Calculated properties

a-Ga-Zn-O (cation ratio Ga:Zn = 1:5), Zn atom (bonded to 5 O; 3.36 Å from the defect) at an O vacancy (charge +2; the missing O was bonded to 4 Zn; nearest metals Zn at 1.9 Å, Zn at 2.0 Å, Zn at 2.3 Å, Zn at 2.4 Å and Ga at 2.9 Å) by r2SCAN (remark: such values missed their lab check; a learned potential made the glass) -> QCC C_Q for Zn-67 17.3 MHz, electric-field-gradient (EFG) asymmetry η 0.63
a-In-Zn-O (cation ratio In:Zn = 1:2), Zn atom (bonded to 4 O; 2.46 Å from the defect) at interstitial H (charge +1; as a hydroxyl; nearest metals Zn at 2.5 Å, Zn at 2.5 Å, Zn at 2.7 Å, Zn at 2.7 Å and In at 2.8 Å) by HSE06 on r2SCAN geometries (remark: such values missed their lab check; a learned potential made the glass) -> QCC C_Q for Zn-67 17.0 MHz